At the LAK on r²SCAN geometries level, an O atom (neighbours In at 2.09 Å (which has 6 O), In at 2.11 Å (3 O), In at 2.12 Å (5 O); 3.29 Å from the defect) at an O vacancy holding one H (charge 0; as H on metal; the missing O was bonded to 1 In and 2 Zn; nearest metals Zn at 1.6 Å, Zn at 2.0 Å, In at 2.1 Å, Zn at 3.8 Å and In at 4.0 Å) in InGaZnO4 in a low-density amorphous state at 5.24 g/cm³ (remark: not checked against measurements; a learned potential made the glass; it may ionize in a larger cell; this form is never the stable one in HSE06) shows an oxygen-17 isotropic hyperfine coupling (HFC) of -88.0 MHz, a principal value of A(¹⁷O) with the smallest magnitude of -79.0 MHz, an intermediate-magnitude ¹⁷O A-tensor principal component of -79.0 MHz and a ¹⁷O hyperfine coupling Azz (largest-magnitude principal value) of -107 MHz.
According to ωB97M-V/SMD//B3LYP-D4 with no outer waters, the electrode reaction [Sn(HPO4)(OH)3(H2O)2]⁻ + 2 H⁺ + 2 e⁻ = [Sn(HPO4)(OH)(H2O)]⁻ + 3 H2O in water (ligand, in any protonation state: phosphate) (remark: this method missed its lab check; the method's mean absolute error on like measurements is 0.49 V) has a standard reduction potential E° versus the standard hydrogen electrode of 0.32 V.